Simulation summary

Task: estimate the r2SCAN result for trigonal SrSnSeO₆ (space group P312).
Answer: ρ_calc 5.137 g/cm3, mean nearest-neighbor separation 1.921 Å, a 5.155 Å, c 5.355 Å and mean Sr-site bond distance (CN = 6) 2.533 Å

Task: estimate the r2SCAN result for Ni2CuZn (space group C2/m).
Answer: net magnetization 0.13 μB per atom

Q: What does HSE06 give for SrRhAs (space group P63/mmc)?
A: The B0 is 80 GPa.

Q: What does HSE06 give for monoclinic ordered Ge₀.₁₂₅Si₀.₈₇₅ (space group Cm) ((001) in-plane biaxial strain of -2.4%, no out-of-plane cell relaxation) (remark: without LO-TO splitting)?
A: The highest-frequency Γ mode without LO–TO splitting is 547 cm⁻¹.

Q: What does MS-B86bl give for orthorhombic CdSiAsN (space group I2₁2₁2₁)?
A: The N(E) within ~0.4 eV of EF is 0.068 states/eV per atom.

Q: What does optB86b-vdW give for cubic Ti₃Si (space group Pm-3n)?
A: The N(E) within ~0.2 eV of EF is 1.509 states/eV per atom.

Q: What does PBEsol give for TaZr2Mn (space group Immm)?
A: The volume is 17.5 A^3/atom.

Q: What does PET-OMAD-S (machine-learned potential) give for tetragonal HfGeO₄ (space group I4₁/amd)?
A: The C44 is 89.64 GPa, the Poisson's ratio (Voigt–Reuss–Hill average) is 0.316, the longitudinal wave speed cL in a polycrystal is 6.580 km/s, the aggregate shear-wave velocity VS is 3.416 km/s and the Debye temperature ΘD from the average sound velocity is 504.1 K.

Task: estimate the r2SCAN result for BaCaCdAg (space group Amm2).
Answer: total EPC strength λ 0.335 and electron mean free path λ (300 K) 6.611 nm

Task: estimate the PBEsol+DMFT result for D022 VPd₃ ([100]–[001] shear strain: +3%).
Answer: largest long-lived d-shell local moment in the paramagnetic state 1.075 μB, largest instantaneous d-electron local moment 2.212 μB and quasiparticle mass enhancement factor m*/mb 1.838

Task: estimate the r2SCAN result for hexagonal CaO (space group P6₃/mmc) (+1.5% biaxial strain parallel to (0001)).
Answer: E_strain 5.257 meV atom⁻¹ and mean biaxial stress (tension positive) 3.979 GPa

Task: estimate the r²SCAN+D3(BJ) result for monoclinic K₆PbGeSe₆ (space group Cm).
Answer: me* 0.58 m₀

Task: estimate the HISS result for cubic Ge₃P₄ (space group Fd-3m).
Answer: volume 18.7 A^3/atom

Task: estimate the PET-OMat-S (machine-learned potential) result for tetragonal MgCu₂SnSe₄ (space group P-42m).
Answer: C44 27.58 GPa, Poisson's ratio (Voigt–Reuss–Hill average) 0.329, longitudinal wave speed cL in a polycrystal 4.020 km/s, aggregate shear-wave velocity VS 2.031 km/s and Debye temperature ΘD from the average sound velocity 232.9 K

Q: What does r2SCAN give for monoclinic BaMgAu₂Zn₂ (space group C2/m)?
A: The a is 7.831 Å, the cell length b is 4.532 Å, the c is 7.616 Å, the ρ_calc is 8.433 g/cm3, the mean nearest-neighbor separation is 2.822 Å and the mean interatomic distance between magnesium and its 12 nearest neighbouring atoms is 2.951 Å.

Task: estimate the LDA (VWN) result for YScGe2O7 (space group C2) (-2.4% biaxial strain in the (001) plane).
Answer: calculated band-gap energy 4.21 eV

Task: estimate the SevenNet-l3i5 (machine-learned potential) result for orthorhombic Rh₂Ni₃ (space group Immm) ((100) in-plane biaxial strain of -1.5%, no out-of-plane cell relaxation).
Answer: E_strain 9.590 meV atom⁻¹ and mean biaxial stress (tension positive) -8.547 GPa

Q: What does r2SCAN give for orthorhombic TiV₃Rh₂Pt₂ (space group Fmmm)?
A: The volume is 14.0 A^3/atom.

Task: estimate the PBEsol result for orthorhombic BePb₂S₃ (space group Immm).
Answer: N(E) within ~0.2 eV of EF 0.128 states/eV per atom

Task: estimate the r2SCAN result for rhombohedral SrCa₃Mg₆Ga₂ (space group R3m).
Answer: a 6.067 Å, c 29.86 Å, ρ_calc 2.581 g/cm3 and mean nearest-neighbor separation 3.185 Å

Task: estimate the PBEsol result for ZrScInAl (space group I4/mmm).
Answer: E_f -0.44 eV atom⁻¹

Task: estimate the PBEsol result for monoclinic SrTiO₃ (space group P2₁/m).
Answer: softest optical mode frequency at q = 0 (negative if unstable) 60.89 cm⁻¹

Q: What does LDA give for L12 Cu₃Al?
A: The volume is 11.5 A^3/atom.

Q: What does PET-OMAD-S (machine-learned potential) give for tetragonal TiRhAl₂ (space group P4/mmm)?
A: The E_f is -0.71 eV atom⁻¹.